When Mg₂Co₃Ga intermetallic (No. 166) is calculated with DFT (r2SCAN), the polycrystalline transverse sound velocity is 3.404 km s⁻¹ and the θ_D from the mean sound velocity is 468.0 K. When SrPtH₄ (strontium platinum hydride) (No. 71) is calculated with DFT-LDA, the polycrystalline transverse sound velocity is 1.816 km s⁻¹ and the θ_D from the mean sound velocity is 268.7 K. When BaPtO3 (Cmcm) is calculated with DFT (PBEsol), the polycrystalline transverse sound velocity is 2.595 km s⁻¹ and the θ_D from the mean sound velocity is 363.8 K. When Ga₂Al₄AsP₅ (No. 156) is calculated with GAM, the polycrystalline transverse sound velocity is 4.094 km s⁻¹ and the θ_D from the mean sound velocity is 488.2 K. When CrFeB4 (P6/mmm) is calculated with DFT (PBEsol), the polycrystalline transverse sound velocity is 5.144 km s⁻¹ and the θ_D from the mean sound velocity is 878.2 K. When U₃Si (triuranium silicide) (No. 139) is calculated with DFT (PBEsol), the polycrystalline transverse sound velocity is 2.491 km s⁻¹ and the θ_D from the mean sound velocity is 311.5 K. When UPd₂Ge₂ (uranium palladium germanide) (No. 139) is calculated with DFT (PBEsol), the polycrystalline transverse sound velocity is 1.950 km s⁻¹ and the θ_D from the mean sound velocity is 251.8 K. We ran DFT-LDA on ScAgAlSn intermetallic (No. 47) and found that its polycrystalline transverse sound velocity is 2.698 km s⁻¹ and its θ_D from the mean sound velocity is 339.4 K. We ran DFT (PBEsol) on InAl5As3Sb3 (P3m1) and found that its polycrystalline transverse sound velocity is 2.681 km s⁻¹ and its θ_D from the mean sound velocity is 296.4 K. We ran SG4 on Cs₄CdZnSn₂ intermetallic (No. 12) and found that its polycrystalline transverse sound velocity is 1.039 km s⁻¹ and its θ_D from the mean sound velocity is 98.65 K. We ran hybrid DFT (HSE06) on PdCu intermetallic (No. 59) and found that its polycrystalline transverse sound velocity is 2.129 km s⁻¹ and its θ_D from the mean sound velocity is 298.7 K. We ran DFT (PBEsol) on Pd₅Cu₃ intermetallic (No. 107) (remark: doubtful) and found that its polycrystalline transverse sound velocity is 2.332 km s⁻¹ and its θ_D from the mean sound velocity is 328.8 K. When CrFe₂Si₃ (chromium iron silicide) (No. 65) is calculated with DFT-LDA (remark: doubtful: it relaxed to a cell whose proportions differ from the given one's by over 8%), the polycrystalline transverse sound velocity is 4.332 km s⁻¹ and the θ_D from the mean sound velocity is 619.4 K. When LiAg₂VS₃Se (No. 8) is calculated with DFT (PBEsol), the polycrystalline transverse sound velocity is 1.503 km s⁻¹ and the θ_D from the mean sound velocity is 169.8 K. When CoPdAs (cobalt palladium arsenide) (No. 62) is calculated with DFT (PBEsol), the polycrystalline transverse sound velocity is 2.491 km s⁻¹ and the θ_D from the mean sound velocity is 353.2 K. When Gd₄SnPTe₂ (No. 74) (C2/m order with 62% unlike pairs) is calculated with PET-OMat-S (machine-learned potential), the polycrystalline transverse sound velocity is 2.018 km s⁻¹ and the θ_D from the mean sound velocity is 217.3 K. We ran DFT (PBEsol) on Ca₂P₂O₇ (dicalcium diphosphate) (No. 12) and found that its polycrystalline transverse sound velocity is 3.907 km s⁻¹ and its θ_D from the mean sound velocity is 552.5 K. When Sc₄AsTeSe₃ (No. 1) (P1 order) is calculated with PET-OMAD-S (machine-learned potential), the polycrystalline transverse sound velocity is 2.824 km s⁻¹ and the θ_D from the mean sound velocity is 329.1 K. When Ti₅Fe₄Ir intermetallic (No. 123) is calculated with DFT (r2SCAN) (remark: doubtful), the polycrystalline transverse sound velocity is 3.032 km s⁻¹ and the θ_D from the mean sound velocity is 411.8 K. We ran DFT (PBEsol) on SrCaPt₂O₆ (strontium calcium platinum oxide) (No. 12) and found that its polycrystalline transverse sound velocity is 2.896 km s⁻¹ and its θ_D from the mean sound velocity is 423.4 K. When Hf₂FeIr₂CoGa₂ (No. 115) is calculated with DFT (PBEsol), the polycrystalline transverse sound velocity is 2.292 km s⁻¹ and the θ_D from the mean sound velocity is 314.9 K. We ran DFT (r2SCAN) on InAlPSb (No. 156) and found that its polycrystalline transverse sound velocity is 2.696 km s⁻¹ and its θ_D from the mean sound velocity is 296.1 K. We ran DFT (PBEsol) on MnNi₁₂Ag₃ intermetallic (No. 123) and found that its polycrystalline transverse sound velocity is 2.933 km s⁻¹ and its θ_D from the mean sound velocity is 431.1 K. When TiPtSi (titanium platinum silicide) (No. 186) is calculated with DFT (PBEsol), the polycrystalline transverse sound velocity is 2.750 km s⁻¹ and the θ_D from the mean sound velocity is 371.4 K. When Mg₃CdPbSeTe₄ (No. 8) is calculated with DFT (r2SCAN), the polycrystalline transverse sound velocity is 0.966 km s⁻¹ and the θ_D from the mean sound velocity is 100.0 K. We ran DFT (PBEsol) on UAgAl intermetallic (No. 194) and found that its polycrystalline transverse sound velocity is 2.340 km s⁻¹ and its θ_D from the mean sound velocity is 291.1 K. We ran DFT (PBEsol) on NbFe₂Ni₅ intermetallic (No. 139) and found that its polycrystalline transverse sound velocity is 3.204 km s⁻¹ and its θ_D from the mean sound velocity is 474.3 K. We ran DFT (r2SCAN) on TiNbMoCo intermetallic (No. 44) and found that its polycrystalline transverse sound velocity is 2.784 km s⁻¹ and its θ_D from the mean sound velocity is 378.2 K. We ran DFT (r2SCAN) on Be2Si2P3Sb (C2) and found that its polycrystalline transverse sound velocity is 4.520 km s⁻¹ and its θ_D from the mean sound velocity is 562.4 K. We ran Stillinger-Weber (force field) on CdZn2HgSe3Te (Cc) and found that its polycrystalline transverse sound velocity is 2.060 km s⁻¹ and its θ_D from the mean sound velocity is 229.5 K. When NaAlSiO₄ (No. 5) is calculated with SevenNet-l3i5 (machine-learned potential), the polycrystalline transverse sound velocity is 3.731 km s⁻¹ and the θ_D from the mean sound velocity is 513.1 K. When CoPtCu₆ intermetallic (No. 187) (on the lattice of CoPtNi6) is calculated with DFT (r2SCAN), the polycrystalline transverse sound velocity is 2.363 km s⁻¹ and the θ_D from the mean sound velocity is 354.0 K.